| Crystal | Symmetry | Case | Functional | Remark | Surface energy [J/m²] |
|---|---|---|---|---|---|
| CsRbCd2MnTe4 | Ima2 | (321) surface | r²SCAN+rVV10 | - | 0.34 |
| InZnKAs<sub>2</sub> | Pnma | (100) surface | r²SCAN+rVV10 | - | 0.56 |
| HfGeSe<sub>3</sub> | Pnma | (101) surface | r²SCAN+rVV10 | - | 0.21 |
| BeMoSi | Fdd2 | (111) surface | PBEsol | - | 2.25 |
| SrTiO3 | R-3c | (11-26) surface | r2SCAN | - | 1.22 |
| NF<sub>3</sub> | Pnma | (100) surface | r²SCAN+rVV10 | - | 0.09 |
| Y<sub>2</sub>TeO<sub>6</sub> | P321 | (11-21) surface | r2SCAN | - | 1.22 |
| KIn3Cl6 | Pmc21 | (101) surface | r²SCAN+rVV10 | perhaps lowered by a distortion | 0.08 |
| TaP | I4<sub>1</sub>md | (102) surface | r2SCAN | - | 2.66 |
| Sr2La2Ge2O9 | P21/c | (012) surface | r2SCAN | perhaps lowered by a distortion | 1.02 |
| CdZnP4 | P41 | (112) surface | r2SCAN | may be polar | 0.75 |
| BiIn<sub>4</sub>Te<sub>2</sub> | I4<sub>1</sub>/amd | (100) surface | r²SCAN+rVV10 | - | 0.38 |
| ZnTiN2 | P3m1 | (11-22) surface | r2SCAN | - | 1.67 |
| Nb<sub>2</sub>BaNaO<sub>6</sub> | Fm-3m | (211) surface | r2SCAN | - | 1.32 |
| ordered Ge<sub>0.75</sub>Si<sub>0.25</sub>S<sub>2</sub> | P-4 | (100) surface | r²SCAN+rVV10 | may be polar | 0.66 |
| CaIn2SbAs | P-3m1 | (01-13) surface | r²SCAN+rVV10 | - | 0.72 |
| ReHg<sub>2</sub>O<sub>5</sub> | P-1 | (01-1) surface | r2SCAN | - | 0.27 |
| Pt2TiO4 | I41/amd | (102) surface | r²SCAN+U | - | 0.98 |
| Ba2Hg(BO3)2 | Pbcn | (001) surface | r2SCAN | - | 0.38 |
| Be<sub>4</sub>Cu<sub>3</sub>Co | Im-3m | (110) surface | r2SCAN | - | 2.18 |
| Ga<sub>2</sub>Sr<sub>2</sub>O<sub>5</sub> | Pbca | (100) surface | r2SCAN | - | 1.04 |
| RuTcY | Cmcm | (001) surface | r2SCAN | - | 1.94 |
| Lu5Pb3Ge | C2/m | (010) surface | r2SCAN | - | 1.03 |
| Ba3Au4Al4 | Immm | (105) surface | r2SCAN | - | 0.72 |
| AlZn<sub>2</sub>AgO<sub>4</sub> | I-42m | (101) surface | r2SCAN | - | 0.95 |
| Na2NiTiO4 | Pbcm | (010) surface | r²SCAN+U | - | 0.95 |
| ZrSi<sub>2</sub>O<sub>6</sub> | C2/c | (11-1) surface | r2SCAN | - | 1.00 |
| Li5BaYCdBi2Sb2 | P3m1 | (01-13) surface | r2SCAN | - | 0.50 |
| Ga2SbAs | Pna21 | (210) surface | r²SCAN+rVV10 | - | 0.67 |
| RbCu2SiS2F3 | P-4 | (113) surface | r2SCAN | - | 0.24 |
| Sn<sub>2</sub>PdO<sub>6</sub> | P4<sub>2</sub>/mnm | (110) surface | r2SCAN | - | 1.30 |
| Sn3SbTe2 | P-3m1 | (01-11) surface | r²SCAN+rVV10 | - | 0.43 |